Compound & Symmetry & System & Method & Remark & Result \\
\hline
AuCu3-type YSn$_{3}$ & - & - & PBE & - & bulk modulus 57 GPa \\
tetragonal Mg$_{2}$TiMnO$_{6}$ & P4/mmm, #123 & - & WC & not the ground state & calculated band gap 0.0 eV \\
monoclinic Ti$_{2}$V$_{2}$CN & C2/m, #12 & biaxially strained by +1% in the (001) plane, cell otherwise fixed & r2SCAN & - & mean distance to the nearest neighbour 2.034 Å; shortest distance from N to its first shell of neighbours 2.006 Å; longest distance from N to its first shell of neighbours 2.083 Å \\
tetragonal BaCaNb$_{2}$O$_{6}$ & P4/mmm, #123 & under biaxial strain of -3% in the (001) plane & r²SCAN+rVV10 & doubtful & density of states within about 0.2 eV of the Fermi level 0.237 states/eV per atom \\
hexagonal K$_{5}$AgS$_{3}$ & P$\bar{6}$2m, #189 & under biaxial strain of +1.5% in the (0001) plane & PBE & - & mean electron effective mass 0.31 electron masses \\
orthorhombic WMoN$_{2}$ & Pmm2, #25 & under biaxial strain of -3% in the (100) plane & LDA (VWN) & doubtful: the k-mesh, or the interpolation on it, may be too coarse & density of states within about 0.2 eV of the Fermi level 0.517 states/eV per atom \\
tetragonal BaCaZr$_{2}$O$_{6}$ & P4/mmm, #123 & at a pressure of 10 GPa & PBE & - & lattice constant a 4.096 Å; lattice constant c 8.186 Å; density 5.511 g/cm³; mean distance to the nearest neighbour 2.202 Å; shortest distance from Zr to its first shell of neighbours 2.002 Å; longest distance from Zr to its first shell of neighbours 2.090 Å \\
hexagonal ThSi & P6$_{3}$/mmc, #194 & +3% uniaxial deformation along [0001] & LDA & - & density of states within about 0.2 eV of the Fermi level 0.421 states/eV per atom; mean Fermi velocity 2.648 10⁵ m/s; energy relative to the unstrained cell 14.93 meV/atom; uniaxial stress, positive in tension 4.839 GPa \\
rhombohedral ScBi$_{2}$GaO$_{6}$ & R3, #146 & - & SevenNet-l3i5 (machine-learned potential) & - & shear modulus (Hill average) 47.99 GPa; Young's modulus (Hill average) 124.5 GPa; elastic constant C11 202.4 GPa; elastic constant C12 103.8 GPa; elastic constant C13 49.27 GPa; elastic constant C33 141.8 GPa \\
Ni6Sn2BiSb & Pmm2 & - & LDA & - & density of states within about 0.2 eV of the Fermi level 0.538 states/eV per atom \\
SrSn6N8 & Imm2 & - & r2SCAN & - & density 5.419 g/cm³; mean distance to the nearest neighbour 2.067 Å; lattice constant a 9.163 Å; lattice constant b 10.80 Å; lattice constant c 5.645 Å; mean distance from the Sn site to its first shell of neighbours 2.050 Å \\
FeCo6Pt7 & P4/mmm & - & WC & - & density of states within about 0.4 eV of the Fermi level 1.161 states/eV per atom; spin polarisation near the Fermi level -57.92 %; largest spin moment on one atom 2.968 μB \\
cubic PbZrO$_{3}$ & Pm$\bar{3}$m, #221 & - & LDA & doubtful & hole mass (harmonic mean over directions) 0.448 m_e \\
RuPdSi4 & P4/mmm & - & PET-OMat-S (machine-learned potential) & - & volume 16 Å³ per atom \\
rhombohedral GaScO$_{3}$ & R3m, #160 & - & PBE & - & hole mass (harmonic mean over directions) 0.635 m_e \\
monoclinic TiCl$_{4}$ & P2/c, #13 & - & r²SCAN+D3(BJ) & - & mean distance from the Ti site to its 6 nearest neighbours 2.366 Å \\
tetragonal Mo$_{6}$PtAl & P$\bar{4}$m2, #115 & +1.5% uniaxial deformation along [100] & PBEsol & - & density of states within about 0.4 eV of the Fermi level 0.748 states/eV per atom; energy relative to the unstrained cell 4.166 meV/atom; uniaxial stress, positive in tension 6.004 GPa \\
orthorhombic TiIrCoAl & Pmmm, #47 & - & PET-OMat-S (machine-learned potential) & - & bulk modulus 188 GPa \\
monoclinic Ge$_{5}$Si$_{3}$ & Cm, #8 & -3% uniaxial deformation along [010] & PBE & - & lattice constant a 14.89 Å; lattice constant b 3.858 Å; lattice constant c 6.939 Å; density 4.212 g/cm³; mean distance to the nearest neighbour 2.406 Å; shortest distance from Si to its first shell of neighbours 2.368 Å \\
trigonal SnPt$_{2}$S$_{6}$ & P$\bar{3}$1m, #162 & under biaxial strain of +1% in the (0001) plane & PBE+D3(BJ) & - & mean electron effective mass 0.70 electron masses \\
monoclinic AlGaB$_{4}$N$_{6}$ & Pm, #6 & under biaxial strain of -3% in the (001) plane & r2SCAN & - & volume 7 Å³ per atom \\
Fe3AuAlB7 & Pm & - & rSCAN & - & density of states within about 0.4 eV of the Fermi level 0.296 states/eV per atom; spin polarisation near the Fermi level -2.85 %; largest spin moment on one atom 0.550 μB \\
Sc5AlIn2N8 & P2 & -0.75% biaxial strain in the (001) plane & PBEsol & - & mean electron effective mass 0.45 electron masses \\
Zr5Al2C3 & R-3m & -3% biaxial strain in the (0001) plane & PBEsol & - & lattice constant a 3.203 Å; lattice constant c 52.39 Å; density 5.844 g/cm³; mean distance to the nearest neighbour 2.399 Å; shortest distance from Zr to its first shell of neighbours 2.210 Å; longest distance from Zr to its first shell of neighbours 2.331 Å \\